Ti6In2O (Fm-3m) by hybrid DFT (HSE06) → calculated bandgap 0.4 eV
Al$_{4}$As$_{3}$Bi (P$\bar{4}$3m, #215), constrained to the Ga$_{4}$As$_{3}$Bi lattice by DFT (r2SCAN) → calculated bandgap 0.7 eV